V4ZnAsN2 (P-6m2) / r2SCAN meta-GGA / 4p orbital population per As atom (occupied states) 3.5 / centre of gravity of the occupied As 4p states with respect to the Fermi energy -4.51 eV / 2p orbital population per N atom (occupied states) 4.1 / centre of gravity of the occupied N 2p states with respect to the Fermi energy -6.44 eV
monoclinic K2Cu3P4O12F4 (P21/c) / r2SCAN meta-GGA / magnetization 0.036 T